DFT results

According to LDA, a two-dimensional structure of TaW₂S₃Se₃ (Cm, no. 8) (2L) has a calculated bandgap of 0.00 eV.
According to BLYP, the Hf₂C(001) surface (Fd3̄m, no. 227) (slab thickness = 13.8 Å) has a calculated bandgap of 0.00 eV.
At the HSE12s level, the Y₂Ta₂C₃(001) surface (C2/m, no. 12) (slab thickness = 16.3 Å) shows a calculated bandgap of 0.00 eV.
According to HSE06, Cs₂SnHg₂Te₄ (C2/m, no. 12) has a calculated bandgap of 0.76 eV.
According to HSE12s, the InSbSe₂(101̄0) surface (R3̄m, no. 166) (slab thickness = 7.2 Å) has a calculated bandgap of 0.77 eV.
At the r2SCAN+rVV10 level, the Sc₅Ru₄In(101) surface (P4/mmm, no. 123) (slab thickness = 12.6 Å) shows a calculated bandgap of 0.00 eV.
At the PBEsol level, the MgSc₄Ag₅(110) surface (P4/mmm, no. 123) (slab thickness = 9.4 Å) shows a calculated bandgap of 0.00 eV.
At the TM level, ScPtIn₂ (I4/mmm, no. 139) shows a calculated bandgap of 0.00 eV.
At the HSE06 level, the BaNiCu₂(112̄0) surface (R3m, no. 160) (slab thickness = 8.3 Å) shows a calculated bandgap of 0.00 eV.
According to MVS, Mg2NiTe3 (P6322) (remark: not the ground state; doubtful) has a calculated bandgap of 0.00 eV.
At the r2SCAN level, the (010) surface of FeNb2O6 (C2/m) (3.7 Å film) shows a calculated bandgap of 0.60 eV. In the lab, bulk FeNb2O6 (columbite, Pbcn) shows an optical gap of 2.08 eV (Fe2+ to Nb5+ charge-transfer transition).
At the sX-LDA level, the (100) surface of Cd2ZnS2Te (Imm2) (4.1 Å film) shows a calculated bandgap of 2.45 eV.
At the AM05 level, Zr₃SnO₈ (P4̄3m, no. 215) shows a calculated bandgap of 3.75 eV.
At the r2SCAN level, the BaCa₂Mg(110) surface (P4mm, no. 99) (slab thickness = 8.7 Å) shows a calculated bandgap of 0.00 eV.
At the HSE06 level, a (101) film of Sc2ZrGa2 (about 12 Å thick (on the ordered crystal's own axes), with Sn for the outermost Ga) shows a calculated bandgap of 0.00 eV.
At the PBEsol level, the Ba₂GaAsP(100) surface (Pmmn, no. 59) (slab thickness = 8.6 Å) shows a calculated bandgap of 0.68 eV.